Computed values

Task: estimate the DFT (r2SCAN) result for ScZrN (No. 156).
Answer: resistivity times mean free path, ρλ (in the basal plane) 17.10 10⁻¹⁶ Ω m² and resistivity times mean free path, ρλ (along c) 27.18 10⁻¹⁶ Ω m²

Task: estimate the TPSSh result for Mg$_{2}$Zn$_{3}$Se$_{4}$Te (No. 44) (external pressure of 6 GPa).
Answer: computed smallest direct gap 2.456 eV

Task: estimate the DFT-PBEsol result for Ti$_{6}$Nb$_{2}$VZn$_{3}$ (No. 65) (biaxial ε$_{∥}$ = +2.4%, (001) plane).
Answer: density of states within about 0.4 eV of the Fermi level 1.277 states/eV per atom, energy relative to the unstrained cell 9.098 meV/atom and mean in-plane stress, positive in tension 3.711 GPa

Q: What does BEEF-vdW give for HfTiSe$_{2}$Te$_{2}$ (No. 164)?
A: The density of states within about 0.2 eV of the Fermi level is 0.484 states/eV per atom, the shear modulus (Hill average) is 16.25 GPa, the Young's modulus (Hill average) is 38.59 GPa, the elastic constant C11 is 75.33 GPa, the elastic constant C12 is 12.67 GPa and the elastic constant C13 is 5.45 GPa.

Task: estimate the DFT-PBEsol result for Ti$_{4}$Fe (No. 87) (biaxial ε$_{∥}$ = +1.6%, (001) plane).
Answer: volume 15.1 Å³/atom

Task: estimate the AM05 result for BaSrAg2SbAs (C2/m) (remark: doubtful: it includes the strain energy of another functional's geometry).
Answer: formation energy -0.76 eV/atom

Task: estimate the hybrid DFT (HSE06) result for Rh$_{2}$PtAl$_{3}$ (No. 123) (using the Rh$_{2}$CuAl$_{3}$ cell parameters).
Answer: density of states within about 0.2 eV of the Fermi level 0.320 states/eV per atom

Task: estimate the revTPSS result for Nb$_{4}$VGe (No. 38) (remark: doubtful: it includes the strain energy of another functional's geometry).
Answer: formation energy -0.19 eV/atom

Q: What does M08-SO give for HfSiO4 (P63mc) (on the lattice of TiSiO4)?
A: The computed smallest direct gap is 9.104 eV.

Q: What does r²SCAN+D4 give for BeZn$_{3}$S$_{4}$ (No. 215)?
A: The mean electronic relative permittivity is 5.325, the long-wavelength refractive index (mean over directions) is 2.308 and the birefringence (extraordinary less ordinary index) is 0.000.

Q: What does r²SCAN+SOC give for In$_{2}$GaTe$_{2}$Se (No. 164) (biaxial ε$_{∥}$ = +1.5%, (11$\bar{2}$0) plane) (remark: doubtful)?
A: The density of states within about 0.2 eV of the Fermi level is 0.411 states/eV per atom.

Q: What does DFT-PBEsol give for Hf$_{2}$ZnIn (No. 123) (remark: doubtful: two programs disagree under PBEsol)?
A: The resistivity times mean free path, ρλ (along c) is 31.95 10⁻¹⁶ Ω m².